We ran r2SCAN on Y2PtZn (P2_1/m, no. 11) and found that its reflectance (450 nm) is 43 %, its reflectance (550 nm) is 55 %, its reflectance (633 nm) is 60 % and its reflectance (650 nm) is 62 %.